Calculated properties

OH-terminated α-cristobalite SiO2(101) with 4.9 single Si-OH groups per nm², band of the O-H stretch of weakly hydrogen-bonded OH bonded to Si (one mode per cell) at the reacting site before the step Y-O-H* + HfCl4 → Y-O-HfCl3* + HCl (earlier: YCp3 binds at O-H and loses Cp as CpH, then H2O replaces the grafted group's Cp with OH, releasing CpH (twice)), 1.6 nm² surface cell by r²SCAN+rVV10 (remark: such values missed their lab check in r2SCAN+rVV10; one OH had gained or lost an atom beforehand, which the equation doesn't show; noisy force constants; rough for a hydrogen-bonded group) → anharmonic wavenumber estimated from a Morse potential 3485 cm-1